{"compound": "a-InGaZnO (In:Ga:Zn = 2:1:3)", "system": "O atom (bonded to 1 In and 3 Zn; 3.44 Å from the defect) at an O vacancy (charge +2; the missing O was bonded to 2 Ga and 2 Zn; nearest metals Ga at 2.1 Å, Zn at 2.2 Å, Zn at 2.4 Å, Ga at 2.4 Å and Zn at 3.2 Å)", "method": "DFT (r2SCAN)", "remark": "such values missed their lab check; a learned potential made the glass; the sign means little, as η is near 1", "quadrupole coupling C_Q of ¹⁷O [MHz]": 1.23, "field-gradient asymmetry η": 0.91}
{"compound": "amorphous In2O3", "system": "O atom (bonded to 2 In; to 3 In without the defect; 1.49 Å from the defect) at interstitial H (charge -1; as a hydroxyl; nearest metals In at 2.3 Å, In at 2.7 Å, In at 2.7 Å, In at 2.8 Å and In at 3.1 Å)", "method": "HSE06 on r²SCAN geometries", "remark": "such values missed their lab check; a learned potential made the glass; it may ionize in a larger cell; metals trap two of the electrons, and in HSE06 such forms are almost never as stable as charge +1; includes a lasting rearrangement of the glass", "quadrupole coupling C_Q of ¹⁷O [MHz]": -4.56}
{"compound": "amorphous gallium-zinc oxide (1:1 Ga:Zn)", "system": "O atom (neighbours Ga at 1.83 Å (which has 4 O), Zn at 1.91 Å (4 O), Zn at 1.94 Å (3 O); 3.03 Å from the defect) at an O vacancy (charge 0; the missing O was bonded to 1 Ga and 2 Zn; nearest metals Ga at 1.5 Å, Zn at 1.6 Å, Zn at 1.8 Å, Zn at 2.9 Å and Zn at 3.8 Å)", "method": "DFT (r2SCAN)", "remark": "such values missed their lab check; a learned potential made the glass", "quadrupole coupling C_Q of ¹⁷O [MHz]": 5.52, "field-gradient asymmetry η": 0.75}
{"compound": "amorphous In-Zn oxide (In:Zn = 5:1)", "system": "O atom (bonded to 3 In; 3.88 Å from the defect) at an O vacancy (charge +2; the missing O was bonded to 2 In and 2 Zn; nearest metals Zn at 2.3 Å, In at 2.4 Å, In at 2.4 Å, Zn at 2.7 Å and In at 3.8 Å)", "method": "HSE06 on r²SCAN geometries", "remark": "such values missed their lab check; a learned potential made the glass", "quadrupole coupling C_Q of ¹⁷O [MHz]": 3.36}
{"compound": "amorphous gallium-zinc oxide (5:1 Ga:Zn)", "system": "O atom (bonded to 3 Ga; 3.35 Å from the defect) at an O vacancy (charge 0; the missing O was bonded to 2 Ga and 1 Zn; nearest metals Ga at 1.6 Å, Ga at 1.7 Å, Zn at 2.6 Å, Ga at 3.0 Å and Ga at 3.3 Å)", "method": "DFT (r2SCAN)", "remark": "such values missed their lab check; a learned potential made the glass", "quadrupole coupling C_Q of ¹⁷O [MHz]": 4.99, "field-gradient asymmetry η": 0.87}
{"compound": "a-InGaZnO (In:Ga:Zn = 2:3:1)", "system": "O atom (bonded to 2 Ga and 1 Zn; 3.61 Å from the defect) at an O vacancy holding two H (charge +2; as one H on metal and a hydroxyl; the missing O was bonded to 2 In and 2 Ga; nearest metals Ga at 1.9 Å, Ga at 2.4 Å, In at 2.5 Å, In at 3.0 Å and In at 3.4 Å)", "method": "HSE06 on r²SCAN geometries", "remark": "such values missed their lab check; a learned potential made the glass", "quadrupole coupling C_Q of ¹⁷O [MHz]": 4.59}
{"compound": "a-InGaZnO (In:Ga:Zn = 4:1:1)", "system": "O atom (bonded to 2 In and 1 Ga; 2.72 Å from the defect) at interstitial H (charge -1; as H on metal; nearest metals Zn at 1.6 Å, In at 2.4 Å, Ga at 2.9 Å, In at 3.0 Å and In at 3.0 Å)", "method": "HSE06 on r²SCAN geometries", "remark": "such values missed their lab check; a learned potential made the glass; usually not the lowest form at this charge", "quadrupole coupling C_Q of ¹⁷O [MHz]": 3.49}
{"compound": "amorphous indium-gallium oxide (1:1 In:Ga)", "system": "O atom (bonded to 3 In and 1 Ga; 3.61 Å from the defect) at an O vacancy holding one H (charge +1; as H on metal; the missing O was bonded to 2 In and 2 Ga; nearest metals Ga at 1.6 Å, In at 2.2 Å, In at 2.3 Å, Ga at 2.6 Å and Ga at 3.6 Å)", "method": "HSE06 on r²SCAN geometries", "remark": "such values missed their lab check; a learned potential made the glass", "quadrupole coupling C_Q of ¹⁷O [MHz]": -4.12}
{"compound": "amorphous gallium-zinc oxide (1:5 Ga:Zn)", "system": "O atom (bonded to 2 Ga and 1 Zn; 3.28 Å from the defect) at an O vacancy holding one H (charge +1; as H on metal; the missing O was bonded to 1 Ga and 3 Zn; nearest metals Ga at 1.8 Å, Zn at 2.1 Å, Zn at 2.6 Å, Zn at 2.8 Å and Ga at 3.2 Å)", "method": "HSE06 on r²SCAN geometries", "remark": "such values missed their lab check; a learned potential made the glass; the sign means little, as η is near 1", "quadrupole coupling C_Q of ¹⁷O [MHz]": -5.03}
{"compound": "a-InGaZnO (In:Ga:Zn = 1:4:1)", "system": "O atom (bonded to 2 In and 1 Ga; 3.45 Å from the defect) at an O vacancy (charge +2; the missing O was bonded to 3 Ga; nearest metals Ga at 1.7 Å, Ga at 2.3 Å, Ga at 2.3 Å, Ga at 3.4 Å and Ga at 3.6 Å)", "method": "LAK on r²SCAN geometries", "remark": "such values missed their lab check; a learned potential made the glass; the sign means little, as η is near 1", "quadrupole coupling C_Q of ¹⁷O [MHz]": 4.12}
{"compound": "a-InGaZnO (In:Ga:Zn = 10:1:1)", "system": "O atom (bonded to 3 In and 1 Zn; 2.90 Å from the defect) at interstitial H (charge +1; as a hydroxyl; nearest metals In at 2.5 Å, In at 2.6 Å, In at 2.6 Å, In at 2.7 Å and In at 3.2 Å)", "method": "LAK on r²SCAN geometries", "remark": "such values missed their lab check; a learned potential made the glass", "quadrupole coupling C_Q of ¹⁷O [MHz]": 2.32}
{"compound": "amorphous indium-gallium oxide (2:1 In:Ga)", "system": "O atom (bonded to 3 In; 2.70 Å from the defect) at interstitial H (charge -1; as a hydroxyl; nearest metals In at 2.6 Å, In at 2.8 Å, In at 2.8 Å, In at 2.8 Å and Ga at 2.8 Å)", "method": "HSE06 on r²SCAN geometries", "remark": "such values missed their lab check; a learned potential made the glass; metals trap two of the electrons, and in HSE06 such forms are almost never as stable as charge +1; includes a lasting rearrangement of the glass", "quadrupole coupling C_Q of ¹⁷O [MHz]": 5.77}